Computed values

inward diffusion of C at the Ir(111) surface, 1.7 C atoms/nm², from its most stable site up to 2.15 Å deep to that 2.15 to 4.3 Å deep
functional: RPBE on rescaled rev-vdW-DF2 geometries
effective barrier for the overall process, ZPE not included: 2.83 eV

OH-terminated SiO2(101) (α-cristobalite, single silanols, 4.9 OH nm⁻²), etch step (*O)3HfF + HF(g) + H2O(g) → (*O)2HfF2···*OH + H2O(g) (HF adding across the Hf-O back bond, with H2O as the proton's relay; Hf in place of the reacting Si atom), 1.63 nm² cell
functional: r2SCAN+rVV10
remark: this method missed its lab check on barriers; a better way to the gas may need less; no saddle was found
maximum energy increase from any state to any later state along the reaction path, counting desorption: 0.88 eV